crystal & space group & system & theory & result \\
\hline
BeZnK$_{4}$O$_{4}$ & I222 & neutral Zn monovacancy, Zn-rich conditions & r²SCAN & ΔE$_{f}$ 3.98 eV \\
Ta$_{2}$RbPS$_{2}$ & P6$_{3}$/mmc & - & r2SCAN+rVV10 & net magnetic moment μ 0.00 μB per atom \\